Computed values

## adsorbed CH3 on the silicon-terminated (111) surface of CoSi2 already bearing 1.8 PF3 per square nanometer, supercell area of 1.12 nm²
rev-vdW-DF2 results
shortest bond from adsorbate C to surface Si: 1.90 Å
C-H bond length within the adsorbate: 1.10 Å

## a bilayer of GaSe-type GaInSe2 (Se-Ga-In-Se from the bottom) in AbbA CaaC stacking, sites lettered from the bottom, anions in capitals
HSE06-D3(BJ) on r2SCAN+rVV10 geometries results
remark: not checked against measurements
electrostatic potential step (vacuum above minus below): -489.2 mV

## α-Al2O3, defect pair of a substitutional lanthanum impurity at the aluminum site and a vacancy on the oxygen sublattice (LaAl–VO), spin-polarized, total moment 0 μB at charge state +2 and 1 μB at charge state +1, not the lowest-energy structure but a metastable one at charge state +1
r²SCAN results
remark: such values missed their lab check
emission width at 0 K (electron capture at charge +2): 0.70 eV
emission width at 0 K (hole capture at charge +1): 0.71 eV

## amorphous mixed oxide of indium, gallium and zinc in the atomic proportions 3:2:1, O atom (bonded to 3 In and 1 Zn; 2.92 Å from the defect) at interstitial H (charge +1; as a hydroxyl; nearest metals In at 2.4 Å, In at 2.6 Å, Ga at 3.0 Å, In at 3.1 Å and In at 3.3 Å)
LAK on r2SCAN geometries results
remark: such values missed their lab check; a learned potential made the glass
quadrupole coupling C_Q of ¹⁷O: 1.60 MHz

## pristine (101) facet of anatase TiO2, C atom (in C4F6; bonded to F and 2 C; one of 2 alike) of reacted hexafluorobutadiene (rearranged), adsorbate coverage of 0.86 per nm²
HSE06 ΔSCF on r2SCAN+rVV10 geometries results
remark: its lab check passed, but had no case like this; other products may be lower
core-level C 1s binding energy (from the vacuum level of the adsorbate-free surface, calibrated to one measured line): 294.38 eV

## zircon-type HfSiO4, substitutional bismuth impurity at the silicon site (BiSi), μi = μi(pure element) for every species
rev-vdW-DF2 with HSE06 band edges results
remark: not converged with the cell's size; not checked against measurements
formation energy with Fermi level in mid gap: 9.03 eV
most stable charge with Fermi level in mid gap: -1 e

## one Fe adatom on unsupported graphene with a four-atom hole (a C and its three first neighbours) whose 6 dangling bonds are each passivated by one H
rev-vdW-DF2 on r2SCAN+rVV10 geometries results
remark: the same calculation in r2SCAN+rVV10 missed its lab check
energy relative to the free atom (at the transition state for passing through): -1.40 eV
energy relative to an adatom on the pristine sheet (at the transition state for passing through): -0.86 eV

## adsorbed SiH2CH3 on the Si-terminated (111) surface of C54-phase TiSi2 at a C6H6 precoverage of 1.7 nm⁻², supercell area of 1.82 nm²
optB88-vdW//rev-vdW-DF2 results
remark: the same calculation in rev-vdW-DF2 missed its lab check on clean surfaces
formation energy (against CH4(g), SiH4(g) and H2(g)): -0.31 eV